| crystal | space group | system | theory | remark | net magnetic moment [μB per atom] |
|---|---|---|---|---|---|
| Mn2ZrTiO6 | R3 | +2.4% biaxial strain in the (0001) plane | HSE06 | not the ground state | 1.0 |